## vacancy-compensated Ba-doped Pca2₁ HfO2, Ba on 3.12% of cation sites and vacancies on 1.56% of O sites, (001) film at -1% biaxial strain, one quasi-random Hf31BaO63 cell, uniform polarization reversal with the polar and spacer layers swapping roles
PBEsol results
remark: the same calculation in r2SCAN+rVV10 missed its lab check; real films switch at far lower fields
forward intrinsic coercive field (maximum-slope estimate from the switching path): 15.3 MV/cm
intrinsic coercive field for backward switching, from the steepest slope of the energy path: 13.8 MV/cm

## amorphous Al2O3 with 7.2 OH per 100 Å² of surface, reaction [C2H3O2]* + Ru(EtCp)2 → EtCp* + [C2H3O2]Ru(EtCp)* (Ru(EtCp)2 = bis(ethylcyclopentadienyl)ruthenium) at a full inhibitor layer of acetic acid (bound by AcOH + OH* → C2H3O2* + H2O; 5.4 per nm²), 1.11 nm² cell
r2SCAN+rVV10 results
remark: not checked against measurements; crowded by its periodic images; from a constrained structure, not a true saddle; one patch of a glass that a learned potential made; the reference layer relaxed to a lower form; the slab has a lower form
activation barrier relative to the adsorbed state: 5.18 eV